Computed values

With PET-MAD-S 1.6 (machine-learned potential), we obtain for InAu6La2 (Fm-3m, cubic) a G_Hill of 12.16 GPa, an aggregate Young's modulus Y (VRH) of 34.95 GPa, an elastic constant C11 of 140.0 GPa, an elastic constant C12 of 69.02 GPa, an elastic constant C44 of 4.75 GPa and a ν (Hill average) of 0.437.
With PET-OMAD-S (machine-learned potential), we obtain for Al3In4As4Sb3 (R3m, rhombohedral) a G_Hill of 24.71 GPa, an aggregate Young's modulus Y (VRH) of 63.92 GPa, an elastic constant C11 of 88.01 GPa, an elastic constant C12 of 33.46 GPa, an elastic constant C13 of 30.77 GPa and an elastic constant C33 of 97.59 GPa.